Computed values

the gas-phase reaction Hf(SiH3)(OMe)3 → Hf(OMe)3 + SiH3 / CCSD(T)//PBE0-D3(BJ) (remark: not checked against measurements) / bond dissociation enthalpy at 298 K: 279.1 kJ mol⁻¹
α-cristobalite SiO2(101) with 4.9 single silanols per nm², reaction O-Sn(NMe2)3* → O-Sn(NMe2)(NMeCH2)* + HNMe2 (hydrogen transfer between ligands; following O-H* + Sn(NMe2)4 → O-Sn(NMe2)3* + HNMe2; the grafted Sn is bonded to one O of the surface), 1.63 nm² cell / HSE06-D3(BJ)//r²SCAN+rVV10 (remark: not checked against measurements; a lower path may exist) / reaction barrier: 2.06 eV
dimerized (100) surface of Si0.5Ge0.5 with (2×1) periodicity and one hydrogen atom adsorbed on each dimer atom, O atom (in OH; bonded to H, and to Si of the surface; one of 2 alike) of reacted H2O2 (split into 2 × OH (on Si)), coverage 0.82 per nm² / PBEsol ΔSCF on r²SCAN+rVV10 geometries (remark: not checked against measurements; one random arrangement of the alloy; other products may be lower) / O 1s CLS vs. gaseous H2O2 (O site bonded to H and O): -4.35 eV
F/W(110) at a coverage of 7.1 atoms/nm², recoil ejection of F from the surface, kick along the outward normal to the F atom, which has 2 F-W bonds to the surface and is outermost, 0.85 nm² cell at 0 K, one trajectory after a recoil of 5.525 eV / r²SCAN molecular dynamics / local magnetic moment in the atomic spheres of the F at 7.43 fs: 0.00 μ_B / local magnetic moment in the atomic spheres of the F at 16.1 fs: 0.00 μ_B / local magnetic moment in the atomic spheres of the F at 24.9 fs: 0.00 μ_B / local magnetic moment in the atomic spheres of the F at 37.89 fs: 0.37 μ_B / local magnetic moment in the atomic spheres of the F at 53.38 fs: 0.45 μ_B / local magnetic moment in the atomic spheres of the F at 67.61 fs: 0.51 μ_B
a-Si3N4 slab terminated by NH2 (4.3 nm⁻²) and NH (4.3 nm⁻²), reaction [C2H3O2]* + RuCpEt(CO)2 → [C2H3O2]Ru(C5H5)Et(CO)* + CO (RuCpEt(CO)2 = dicarbonyl(cyclopentadienyl)(ethyl)ruthenium) at a full inhibitor layer of acetic acid (bound by AcOH + NH2* → C2H3O2* + NH3; 4.3 per nm²), 1.16 nm² cell / r²SCAN+rVV10 (remark: not checked against measurements; from a constrained structure, not a true saddle; its edge-sharing tetrahedra may be unusually reactive; one patch of a glass that a learned potential made; the slab has a lower form) / transition-state energy referenced to the reactants at infinite separation: 1.44 eV / activation energy from the adsorbed state: 2.28 eV
gaseous GeCl3(O2CH), name: trichloro(formato)germane / binary-encounter-Bethe (BEB) theory on Hartree-Fock orbitals with an ωB97M-V threshold (remark: not checked against measurements) / Maxwellian-averaged ionization rate coefficient at an electron temperature of 2 eV: 1.8e-16 m³/s / Maxwellian-averaged ionization rate coefficient at an electron temperature of 3 eV: 1.9e-15 m³/s / Maxwellian-averaged ionization rate coefficient at an electron temperature of 5 eV: 1.6e-14 m³/s / Maxwellian-averaged ionization rate coefficient at an electron temperature of 10 eV: 9.4e-14 m³/s
gas-phase dissociative electron attachment e⁻ + SiMe3(NEtMe) → SiMe3 + NEtMe⁻ / B2GP-PLYP-D3(BJ)//ωB97X-D3(BJ) (remark: not checked against measurements) / thermodynamic threshold energy at 0 K: 3.44 eV
free-standing (101) slab of polar orthorhombic (Pca21) ZrO2 with 8 cation layers, polar axis c, at +3% biaxial strain, bare / r²SCAN+rVV10 (remark: not checked against measurements; it may have no barrier to the lower form; only metastable; the k-mesh can miss a band edge) / electron affinity from the bulk CBM at the positive polar surface: 1.58 eV / bulk-referenced electron affinity (negative polarization face): 2.47 eV
H_i in a supercell of amorphous HfO2 between TiN(001) electrode slabs, 3.2 Å inside the electrode from interface 1, 8.6×10¹³ per cm² / r2SCAN (remark: one site in one model) / shortest bond length of the H atom, to Ti: 1.77 Å / Bader charge of the H atom: -0.39 e
amorphous SiO2 with an orthorhombic Hf0.5Zr0.5O2(100) overlayer, Zr atom (bonded to 6 O at 2.01 to 2.36 Å; 2.2 Å from the defect's centre; 3.7 Å into the orthorhombic Hf0.5Zr0.5O2 from the interface) at an O vacancy (charge 0; 1.8 Å into the orthorhombic Hf0.5Zr0.5O2 from the interface) in a stack / HSE06 ΔSCF (remark: atoms' shifts narrowly missed their lab check; one small model of the interface; the alloy is an ordered stand-in) / core-level Zr 3d binding-energy shift (relative to the mean line inside the orthorhombic Hf0.5Zr0.5O2 without the defect): -1.19 eV
otherwise H-terminated 4H-SiC(000-1) with bilayer steps, reaction PH3(g) → PH2* + H* (dissociative adsorption) at two neighbouring atoms of a step's edge (bare Si and bare Si), 2.62 nm² cell / RPBE//r²SCAN+rVV10 (remark: not checked against measurements; a structure isn't fully relaxed; its electronic state is in doubt) / adsorption energy before reaction, E(adsorbed) − E(separated): -0.18 eV / reaction energy from separated reactants to product: -2.40 eV
SiI* → I* + Si* on the Si-terminated C54-TiSi2(111) surface / harmonic transition-state theory on rev-vdW-DF2 (remark: this method missed its lab check on barriers; the surface itself rearranges; the saddle is mainly another motion than the bond's breaking) / log10(k_rev/s⁻¹) at 300 °C, per site at unit coverages: 7.4
As1 In1, substitutional C on the As site / HSE06 + a hydrogenic model with r²SCAN's band mass (remark: spin-orbit coupling matters here, and is left out; this method missed its lab check) / (0/-) defect level above the top of the valence band: 0.02 eV / (0/-) defect level below the bottom of the conduction band: 0.40 eV
gaseous GeH2(CO)⁺, doublet, cation of: carbonyldihydridogermanium / ωB97X-D3(BJ) / E_ZPE: 0.595 eV / smallest harmonic wavenumber: 240 cm-1 / highest ν_harm: 2347 cm-1
atomic chlorine adsorbed on ruthenium (0001) with boron preadsorbed at 23.6 atoms/nm², 1.02 nm² cell / optB88-vdW//rev-vdW-DF2 (remark: the same calculation in rev-vdW-DF2 missed its lab check on clean surfaces; the surface itself rearranges; the layer has a lower arrangement that the search missed; the search may have missed a lower arrangement of the layer) / E_ads (negative if bound): -3.38 eV / change in E_ads with respect to the pristine surface (positive = less strongly bound): 0.56 eV
cyclo[CH2CH2CHCHCH] adsorbed on Al/Ir-terminated IrAl(110) / RPBE//rev-vdW-DF2 (remark: the same calculation in rev-vdW-DF2 missed its lab check) / formation energy relative to CH4(g) and H2(g): 5.63 eV
Ga1 In1 O4 Zn1 (R3m, No. 160), substitutional N on the O site, ordered model, (3 Ga + 1 Zn)-coordinated O site, charge -1, no free-carrier scattering, 1e20 defects/cm³ / PBEsol (partly with r²SCAN force constants) + T-matrix and Boltzmann transport (remark: the same calculation in r2SCAN missed its lab check on dopants that give free carriers; the defect's scattering is probably a little low; the real, disordered material conducts heat much less well) / κL (⊥ c, 300 K): 24.6 W m-1 K-1 / lattice thermal conductivity along the c axis at 300 K: 17.9 W m-1 K-1
tetragonal P42/nmc Hf0.5Zr0.5O2 with Al and P substituting 9.38% and 9.38% of the cations, respectively, stress-free, one quasi-random Hf13Zr13Al3P3O64 cell / r²SCAN+rVV10 (remark: the tetragonal cell is distorted, and is tetragonal only on average) / mass density: 7.471 g/cm^3 / effective infrared-active mode frequency: 289 cm-1
Hf(NH2)Cl2 adsorbed on the Hf/N termination of HfN(100) / rev-vdW-DF2 / nearest surface N distance from adsorbate Hf: 2.07 Å / shortest adsorbate-surface Hf-Hf bond length: 3.10 Å / nearest surface Hf distance from adsorbate Cl: 2.63 Å / nearest surface Hf distance from adsorbate N: 2.31 Å / r_max(Hf–Cl), adsorbate-internal bonds: 2.57 Å / intra-adsorbate Hf–N bond length: 2.18 Å
the gas-phase ion-pair formation e⁻ + SnH2Et2 → SnHEt2⁺ + H⁻ + e⁻ / PBE0-D3(BJ)//ωB97X-D3(BJ) (remark: not checked against measurements) / thermodynamic threshold energy at 0 K: 8.99 eV
surface reaction NbBr5* + SiH3* ⟶ NbBr4* + SiH3Br* on the Si-terminated NbSi2(10-12) slab / r²SCAN+rVV10//rev-vdW-DF2 (remark: this method puts whole depositions too far uphill) / reaction energy at infinite separation of the adsorbed species: -0.23 eV
Mo (Im-3m, No. 229), unsupported 1.1-nm-thick nanosheet with (100) faces, made, 7 atomic layers, 300 K, current along [011] / PBEsol on rescaled r²SCAN geometries (remark: not checked against measurements; functionals differ widely on its moments) / ballistic-limit G/W: 15.8 G₀/nm / conductance per unit cross-section in the ballistic limit: 1.12 ×10¹⁵ S/m² / specific ballistic conductance (G/A) divided by its bulk value: 0.905 / conductivity ratio σ/σ_bulk assuming equal, constant relaxation times: 0.460
Zr(NMe2)4 adsorbed on Si(100)-(2×1), with one OH and one H on each dimer, and every OH on the same side of the row, coverage 0.85 per nm², reacted: ZrC8H25N4 (with H from the surface, on O) / rev-vdW-DF2//r²SCAN+rVV10 (remark: not checked against measurements; other products may be lower) / reaction energy for chemisorption from the gas, with reaction at the surface (negative = exothermic): -2.60 eV
self-trapped hole center in the peroxide configuration (q = +2) in amorphous In-Ga-Zn oxide (1:1:2 cation ratio), mean over sites at the top of the valence band, Fermi level at the conduction band minimum, against the perfect film / HSE06 (remark: a learned potential made the glass; not checked against measurements, and a related check on crystals missed) / formation energy of the defect in the +2 charge state: 3.69 eV